B3LYP-D4/C-PCM with no outer waters run on [Ru(H2NSO3)(H2O)5]2+ cation in aqueous media, octahedral, doublet, ligand bound by 1 amide N; ligand, in any protonation state: sulfamate finished: bond length from Ru to the ligand's amide N = 2.120 Å, shortest bond length from Ru to water = 2.018 Å, longest bond length from Ru to water = 2.115 Å